Computed values

Within r²SCAN on HSE06 geometries, F on O's site next to Y on Zr's site in HfZrO4 (Pc) (polar orthorhombic phase, Hf and Zr in alternate (001) planes, charge +1, spin 1/2, on the O site with 1 Hf and 2 Zr at a mean 2.11 Å, about C1 symmetry, nucleus: Hf with 7 O at 2.09 to 2.24 Å, 2.12 Å from the atom with the most spin) (remark: a lower, rearranged state exists; the isotropic part lacks core polarization) is found to have an isotropic component of the ¹⁷⁷Hf hyperfine tensor of -18.1 MHz and a dipolar ¹⁷⁷Hf hyperfine coupling constant T (A∥ = a_iso + 2T) of -0.56 MHz.
C on O's site next to Zr on Hf's site in HfO2 (Pca21) (charge -1, spin 1/2, on the O site with 4 Hf at a mean 2.18 Å, about C1 symmetry, nucleus: Hf with 6 O at 2.08 to 2.31 Å and 1 C at 2.22 Å, 2.22 Å from the atom with the most spin) was studied in DD-PBE0 on HSE06 geometries (remark: this charge is never the stable one; the electron may be partly the host's own; the isotropic part lacks core polarization), where its isotropic component of the ¹⁷⁷Hf hyperfine tensor equals 79.8 MHz and its dipolar ¹⁷⁷Hf hyperfine coupling constant T (A∥ = a_iso + 2T) equals 11.7 MHz.
Within DD-PBE0 on HSE06 geometries, a hafnium–silicon defect pair (Hf_Al–Si_Al) in wurtzite AlN (charge +1, spin 1/2, about C1 symmetry, nucleus: Hf with 5 N at 2.02 to 2.76 Å, part of the defect and with the most spin) (remark: hardly checked against measurements for such a metal; sensitive to the k-mesh; rough, as it's sensitive to the k-mesh; the orbital term is left out, and may be large; the isotropic part lacks core polarization) is found to have an isotropic component of the ¹⁷⁷Hf hyperfine tensor of 6.91 MHz and a dipolar ¹⁷⁷Hf hyperfine coupling constant T (A∥ = a_iso + 2T) of -7.81 MHz.
A hafnium–vacancy defect pair (Hf_Al–V_Al) in corundum (Al2O3) (charge -1, spin 1/2, about C1 symmetry, nucleus: Hf with 6 O at 1.89 to 2.23 Å, part of the defect, 7.06 Å from the atom with the most spin) was studied in DFT-HSE06 (remark: the isotropic part lacks core polarization), where its isotropic component of the ¹⁷⁷Hf hyperfine tensor equals -0.08 MHz and its dipolar ¹⁷⁷Hf hyperfine coupling constant T (A∥ = a_iso + 2T) equals 0.03 MHz.
A phosphorus–yttrium defect pair (P_Si–Y_Hf) in hafnon (HfSiO4) (charge -1, spin 1/2, about C1 symmetry, nucleus: Hf with 8 O at 2.08 to 2.28 Å, 3.45 Å from the atom with the most spin) was studied in PBEsol on HSE06 geometries (remark: this charge is never the stable one; the isotropic part lacks core polarization), where its isotropic component of the ¹⁷⁷Hf hyperfine tensor equals -6.11 MHz and its dipolar ¹⁷⁷Hf hyperfine coupling constant T (A∥ = a_iso + 2T) equals 0.36 MHz.
Within DD-PBE0 on HSE06 geometries, a beryllium–hafnium defect pair (Be_Ga–Hf_Ga) in beta-Ga2O3 (charge +1, spin 1/2, on the Ga site with 4 O at a mean 1.84 Å and the Ga site with 6 O at a mean 2.00 Å, about C1 symmetry, nucleus: Hf with 6 O at 2.02 to 2.13 Å, part of the defect, 4.68 Å from the atom with the most spin) (remark: the isotropic part lacks core polarization) is found to have an isotropic component of the ¹⁷⁷Hf hyperfine tensor of 0.04 MHz and a dipolar ¹⁷⁷Hf hyperfine coupling constant T (A∥ = a_iso + 2T) of 0.04 MHz.
Hf on La's site next to interstitial O in hexagonal La2O3 (P-3m1) (charge +2, spin 1/2, about C1 symmetry, nucleus: Hf with 6 O at 2.05 to 2.27 Å, part of the defect, 3.2 Å from the atom with the most spin) was studied in DD-PBE0 on HSE06 geometries (remark: the isotropic part lacks core polarization), where its isotropic component of the ¹⁷⁷Hf hyperfine tensor equals -10.2 MHz and its dipolar ¹⁷⁷Hf hyperfine coupling constant T (A∥ = a_iso + 2T) equals -0.36 MHz.
Ge on Zr's site next to Hf on Zr's site in monoclinic ZrO2 (P21/c) (charge -1, spin 1/2, about C1 symmetry, nucleus: Hf with 7 O at 2.04 to 2.27 Å, part of the defect, 3.06 Å from the atom with the most spin) was studied in DFT-HSE06 (remark: this charge is never the stable one; the isotropic part lacks core polarization), where its isotropic component of the ¹⁷⁷Hf hyperfine tensor equals 2.35 MHz and its dipolar ¹⁷⁷Hf hyperfine coupling constant T (A∥ = a_iso + 2T) equals 0.40 MHz.